First-principles data

- Ga6NAs4Sb (Cm), neutral missing arsenic atom (v(As)) (site 4 of 4), 36-atom host supercell, chemical potentials taken from the elemental phases: DFT-r2SCAN E_f 2.73 eV
- Pd4Sn (Fdd2), (100) facet, film thickness 7.2 Å: DFT-PBEsol (remark: doubtful: the cells may differ in a second way, such as a distortion that only some of them made, so their differences needn't come from the stated change) specific surface energy 1.19 J m-2
- Sr2PdGa10 (I4/mmm), (101) facet, film thickness 8.6 Å: SG4 (remark: doubtful: it includes the strain energy of another functional's geometry) specific surface energy 0.98 J m-2
- Sc3RuCoAlGa3 (P-6): MACE-MPA-0 (machine-learned potential) formation energy per atom -0.58 eV/atom
- Mn2FeC6N6 (P-31m), neutral N-on-C antisite, 30-atom cell: DFT-PBEsol average outward movement of the atoms coordinating the defect site -0.086 Å, maximum host-atom displacement Δr_max 0.394 Å
- Ti5NbAl6 (Immm): rev-vdW-DF2 theoretical VBM–CBM gap 0.00 eV
- Ga4AlN3P2 (C2): GW (G₀W₀@PBE) theoretical largest gap near EF 2.303 eV, theoretical HOMO-LUMO gap 2.303 eV
- ordered In0.75Ga0.25Sb (C2), selenium-for-antimony substitution (Se(Sb)) (site 1 of 2), 1-in-12 replacement: DFT-PBEsol substitution energy -0.52 eV
- TaS2, N substituting for S in a sheet, 4.17% N: DFT-r2SCAN work function 5.31 eV
- stishovite (SiO2) (P42/mnm), (110) facet, film thickness 8.9 Å: DFT-HSE06 electron affinity χ 3.32 eV [measured: SiO2 (amorphous): electron affinity = 0.9 eV (298 K)]
- Hf6CuGa2 (P-62m), neutral gallium-on-hafnium antisite (Ga(Hf)) (14-fold site), 27-atom simulation cell: rev-vdW-DF2 electronic DOS in a window of about ±0.4 eV centered on the Fermi energy 0.860 states/eV per atom
- BaH2TeO2F4 (Pmn21), (100) facet, film thickness 8.2 Å: PBEsol+D3(BJ) (remark: doubtful: it includes the strain energy of another functional's geometry) specific surface energy 0.34 J m-2
- TaAu2Cu, (110) film, about 8 Å thick, with Ag for the outermost Au: DFT-r2SCAN electronic DOS in a window of about ±0.2 eV centered on the Fermi energy 0.682 states/eV per atom
- PuPt2 (Fd-3m), neutral Pu vacancy, 24-atom cell: DFT-HSE06 electronic DOS in a window of about ±0.4 eV centered on the Fermi energy 0.865 states/eV per atom, spin polarization ratio near the Fermi energy 43.39 %, total spin moment ms of the cell 37.75 μ_B, largest local spin magnetic moment μ_spin 5.149 μ_B
- Ba2SrSeO6 (Fm-3m), (110) surface, 8.8 Å film: mBEEF (remark: doubtful: it includes the strain energy of another functional's geometry) specific surface energy 1.17 J m-2
- CaLa6Te8 (I4/mmm), neutral missing lanthanum atom (v(La)), 30-atom host supercell, chemical potentials taken from the elemental phases: DFT-HSE06 (remark: doubtful: it includes the strain energy of another functional's geometry) E_f 2.38 eV
- Au2InSn, (11-20) film, about 8 Å thick, orientation given in the ordered crystal's axes, with bismuth in place of the outermost indium: MVS work function 4.19 eV
- BaAl2Ge2 (I4/mmm), (100) facet, film thickness 6.4 Å: DFT-HSE06 (remark: doubtful: it includes the strain energy of another functional's geometry) specific surface energy 0.77 J m-2
- LaZn2As2 (P-3m1): WC electronic DOS in a window of about ±0.2 eV centered on the Fermi energy 0.386 states/eV per atom
- ordered Mo0.5W0.5Ru3Ge4 (R3): DFT-r2SCAN atomic volume 14.6 Å³ per atom
- Sc3P2 (Pnma), As substituting for P (8-fold site), 12.5% As: r2SCAN+D3(BJ)+SOC electronic DOS in a window of about ±0.4 eV centered on the Fermi energy 0.683 states/eV per atom
- Co3NiSe2S6 (C2/m): DFT-HSE06 (remark: doubtful: it includes the strain energy of another functional's geometry) formation energy referenced to the C2/m phases of Co3NiSe8 and Co3NiS8 4.890 meV/atom
- Y2Rh2Zn (C2/c): DFT-PBEsol formation energy per atom -0.72 eV/atom
- Y2Ge (P31m), arsenic-for-germanium substitution (As(Ge)) (site 2 of 2), 1-in-9 replacement: MS-PBEl electronic DOS in a window of about ±0.4 eV centered on the Fermi energy 1.157 states/eV per atom
- TiNbWAl (F-43m), (110) surface, 9.0 Å film: DFT-r2SCAN work function 4.57 eV
- Hg2SiTe4 (I-42m), (101) facet, film thickness 5.6 Å: r2SCAN+rVV10+SOC electron affinity χ 3.76 eV
- ScZrZn2, (010) film, approx. thickness: 14 Å, orientation: {110} (parent cubic basis): optB88-vdW work function 3.47 eV
- EuCd2Sb2 (P-3m1), (10-11) surface, 10.7 Å film: DFT-PBEsol mean nearest-neighbor separation 2.880 Å, film thickness t from the outermost nuclear positions 8.042 Å, shortest nearest-neighbor distance 2.771 Å
- CaRuBN (P4/nmm): DFT-PBEsol electronic DOS in a window of about ±0.4 eV centered on the Fermi energy 0.520 states/eV per atom
- CoAgCu4 (P4mm), neutral Ag-on-Co antisite, 54-atom cell: DFT-PBEsol electronic DOS in a window of about ±0.4 eV centered on the Fermi energy 0.579 states/eV per atom, spin polarization ratio near the Fermi energy -47.38 %, total spin moment ms of the cell 12.03 μ_B, largest local spin magnetic moment μ_spin 1.567 μ_B
- Sc3Te4 (Pbam): OFR2 electronic DOS in a window of about ±0.4 eV centered on the Fermi energy 0.408 states/eV per atom
- ordered Cd0.8Zn0.2S0.2Te0.8 (R3m), (11-20) facet, film thickness 8.9 Å: DFT-r2SCAN ionization potential 5.64 eV